Calculations on BiF6Li (R-3) with a learned potential, quasi-harmonic to first order, on a structure that the potential relaxed and DFT didn't yield a mean linear thermal expansion at 300 K by a learned potential of 54.2 10⁻⁶/K, a mean Grüneisen parameter at 300 K by a learned potential of 0.99, a thermal pressure coefficient at 300 K by a learned potential of 2.59 MPa/K, a thermal expansion along a at 300 K by a learned potential of 71.9 10⁻⁶/K, a thermal expansion along b at 300 K by a learned potential of 71.9 10⁻⁶/K and a thermal expansion along c at 300 K by a learned potential of 18.8 10⁻⁶/K.